First-principles data

With rev-vdW-DF2, we obtain for the band of the Si-O stretch of OH bonded to Si (mixed with the motion of the slab's own bonds; the lower in wavenumber of 2 such; one mode per cell) at the reacting site before the step Hf-O-H* + SiMe3(NMe2) → Hf-O-SiMe3* + HNMe2 (earlier: HfCl4 binds at O-H and loses Cl as HCl, then H2O replaces the grafted group's Cl with OH, releasing HCl (three times)) on Q³ α-cristobalite SiO2(101) surface (4.9 SiOH nm⁻²) (cell area 1.6 nm²) (remark: such values missed their lab check in r2SCAN+rVV10) a harmonic vibrational frequency of 880 cm-1.